* interface of In0.3125Al0.6875P0.5Sb0.5 with InP, coherently strained to (001)-oriented InP: HSE06 with spin–orbit coupling conduction-band offset (InP minus In0.3125Al0.6875P0.5Sb0.5) -0.588 eV, valence-band offset (In0.3125Al0.6875P0.5Sb0.5 minus InP) 0.508 eV, calculated E_g(In0.3125Al0.6875P0.5Sb0.5) 1.46 eV, calculated E_g(InP) 1.38 eV
* interface of InxGa1−xN (x = 0.375) with InxAl1−xN (x = 0.125), coherently strained to (0001)-oriented ZnO: HSE06 with spin–orbit coupling conduction-band offset (In0.125Al0.875N minus In0.375Ga0.625N) 1.55 eV, calculated E_g(In0.375Ga0.625N) 1.87 eV, calculated E_g(In0.125Al0.875N) 4.15 eV
* interface of Ge with Ge1−xSnx (x = 0.125), coherently strained to (001)-oriented Ge0.875Sn0.125: HSE06 with spin–orbit coupling conduction-band offset (Ge0.875Sn0.125 minus Ge) -0.115 eV, valence-band offset (Ge minus Ge0.875Sn0.125) -0.0178 eV, calculated E_g(Ge) 0.401 eV, calculated E_g(Ge0.875Sn0.125) 0.268 eV
* interface of InxAl1−xP (x = 0.4375) with Zn0.75Mg0.25S0.25Se0.75, coherently strained to (110)-oriented Ge: HSE06 with spin–orbit coupling (remark: this method failed a lab check: barrier for electrons) conduction-band offset (Zn0.75Mg0.25S0.25Se0.75 minus In0.4375Al0.5625P) -0.0295 eV
* In0.9375Ga0.0625As/In0.125Al0.875Sb on In0.875Al0.125As(001): HSE06 with spin–orbit coupling conduction-band offset (In0.125Al0.875Sb minus In0.9375Ga0.0625As) 1.29 eV, valence-band offset (In0.9375Ga0.0625As minus In0.125Al0.875Sb) -0.375 eV, calculated E_g(In0.9375Ga0.0625As) 0.322 eV, calculated E_g(In0.125Al0.875Sb) 1.23 eV
* In0.25Ga0.75N/In0.375Al0.1875Ga0.4375N on ZnO(0001): HSE06 with spin–orbit coupling conduction-band offset (In0.375Al0.1875Ga0.4375N minus In0.25Ga0.75N) -0.102 eV, calculated E_g(In0.25Ga0.75N) 2.29 eV, calculated E_g(In0.375Al0.1875Ga0.4375N) 2.21 eV
* interface of In0.8125Al0.125Ga0.0625As with AlSb, coherently strained to (001)-oriented In0.875Al0.125As: HSE06 with spin–orbit coupling conduction-band offset (AlSb minus In0.8125Al0.125Ga0.0625As) 1.12 eV, valence-band offset (In0.8125Al0.125Ga0.0625As minus AlSb) -0.350 eV, calculated E_g(In0.8125Al0.125Ga0.0625As) 0.559 eV, calculated E_g(AlSb) 1.33 eV
* interface of In0.1875Ga0.8125As0.6875Sb0.3125 with Al0.625Ga0.375As0.4375Sb0.5625, coherently strained to (001)-oriented InP: HSE06 with spin–orbit coupling conduction-band offset (Al0.625Ga0.375As0.4375Sb0.5625 minus In0.1875Ga0.8125As0.6875Sb0.3125) 0.816 eV, valence-band offset (In0.1875Ga0.8125As0.6875Sb0.3125 minus Al0.625Ga0.375As0.4375Sb0.5625) 0.102 eV, calculated E_g(In0.1875Ga0.8125As0.6875Sb0.3125) 0.569 eV, calculated E_g(Al0.625Ga0.375As0.4375Sb0.5625) 1.49 eV